DFT results

| Compound | Space group | Case | Functional | Remark | Result |
|---|---|---|---|---|---|
| Sc₃SiC | Pm3̄m, #221 | - | PBEsol | - | density of states within about 0.4 eV of the Fermi level 0.427 states/eV per atom |
| CaCu₇O₁₂ | Im3̄, #204 | - | LDA | - | density of states within about 0.4 eV of the Fermi level 0.575 states/eV per atom |
| molybdenum mononitride (MoN) | Pm3̄m, #221 | - | r2SCAN-L | - | density of states within about 0.4 eV of the Fermi level 0.374 states/eV per atom |
| MgRu₄FeGa₂ | P4/mmm, #123 | - | AM05 | not the ground state | density of states within about 0.4 eV of the Fermi level 0.877 states/eV per atom; spin polarisation near the Fermi level 5.20 %; largest spin moment on one atom 2.332 μB |
| LaRhAsO | P4/nmm | neutral Rh vacancy, 32-atom cell | r2SCAN+rVV10+SOC | - | density of states within about 0.4 eV of the Fermi level 0.377 states/eV per atom |
| Ti₅N₂ | P1̄, #2 | neutral Ti vacancy (V(Ti)) (site 1 of 3), 28-atom host supercell | LDA | - | density of states within about 0.4 eV of the Fermi level 0.855 states/eV per atom |
| Nb3Te2Se4 | P1 | - | rVV10 | - | density of states within about 0.4 eV of the Fermi level 0.791 states/eV per atom; energy of mixing from NbSe2 and NbTe2 in the R3m structure 6.096 meV/atom |
| dihafnium silicide (Hf₂Si) | I4/mcm, #140 | Ag-for-Hf substitution (Ag(Hf)), site fraction 1/16 | PBEsol | - | density of states within about 0.4 eV of the Fermi level 0.577 states/eV per atom |
| ordered Sn₀.₃₇₅Ge₀.₆₂₅ | Cm, #8 | - | mBEEF | - | density of states within about 0.4 eV of the Fermi level 0.059 states/eV per atom |
| PdNi₅Se₈ | I4̄m2, #119 | - | rVV10 | - | density of states within about 0.4 eV of the Fermi level 0.607 states/eV per atom |
| Y8GeAs3Te3 | R-3m | neutral C interstitial, 30-atom cell | PBEsol | - | density of states within about 0.4 eV of the Fermi level 0.334 states/eV per atom |
| Fe₃PdNi₆ | P2₁/m, #11 | - | PBEsol | - | density of states within about 0.4 eV of the Fermi level 0.940 states/eV per atom; spin polarisation near the Fermi level -53.24 %; shear modulus (Hill average) 83.77 GPa; Young's modulus (Hill average) 222.3 GPa; largest spin moment on one atom 2.745 μB; Poisson's ratio (Hill average) 0.327 |
| Ti3AlC2 | P63/mmc | Fe substituting for Al, 1 in 8 | r2SCAN+rVV10 | - | density of states within about 0.4 eV of the Fermi level 0.347 states/eV per atom; spin polarisation near the Fermi level 1.30 %; net spin moment of the cell 1.577 μB; largest spin moment on one atom 2.942 μB |
| Ca₂Rh₃NiGa₄ | P4̄m2, #115 | neutral Ca self-interstitial (Caᵢ), 30-atom host supercell | r2SCAN+SOC | - | density of states within about 0.4 eV of the Fermi level 0.407 states/eV per atom |
| Ta₃TiC₂Sn₂ | P3m1, #156 | neutral Ta self-interstitial (Taᵢ), 32-atom host supercell | PBEsol | - | density of states within about 0.4 eV of the Fermi level 0.528 states/eV per atom |
| filled skutterudite CaFe₄Sb₁₂ | - | neutral Sb vacancy (V(Sb)), 34-atom host supercell | r2SCAN+rVV10 | - | density of states within about 0.4 eV of the Fermi level 0.448 states/eV per atom; spin polarisation near the Fermi level -49.14 %; net spin moment of the cell 8.463 μB; largest spin moment on one atom 2.458 μB |
| TaMo₂S₆ | Cm, #8 | - | r2SCAN+D3(BJ) | - | density of states within about 0.4 eV of the Fermi level 0.275 states/eV per atom |
| CuIn2S2Se2 | C2 | neutral Se vacancy, 35-atom cell | HSE03 | - | density of states within about 0.4 eV of the Fermi level 0.461 states/eV per atom |
| Sr₂Rh₄CuSb₃ | P4̄m2, #115 | neutral Rh vacancy (V(Rh)) (site 3 of 3), 30-atom host supercell | PBEsol | - | density of states within about 0.4 eV of the Fermi level 0.593 states/eV per atom |
| Sc₃NiZn₂ | C2/m, #12 | Fe-for-Ni substitution (Fe(Ni)), site fraction 1/4 | HSE06 | - | density of states within about 0.4 eV of the Fermi level 0.499 states/eV per atom |
| NbPt₂ | Immm, #71 | Sb-for-Nb substitution (Sb(Nb)), site fraction 1/9 | HSE06 | - | density of states within about 0.4 eV of the Fermi level 0.440 states/eV per atom |
| LaZnAl | Pnma | neutral Al vacancy, 24-atom cell | r2SCAN | - | density of states within about 0.4 eV of the Fermi level 0.571 states/eV per atom |
| Hf₄Zr₃N₈ | C2/m, #12 | Mo-for-Zr substitution (Mo(Zr)) (site 2 of 2), site fraction 1/6 | PBEsol | - | density of states within about 0.4 eV of the Fermi level 0.260 states/eV per atom |
| Rh3Ge2 | P-3m1 | Si substituting for Ge, 1 in 12 | PBEsol | doubtful | density of states within about 0.4 eV of the Fermi level 0.311 states/eV per atom |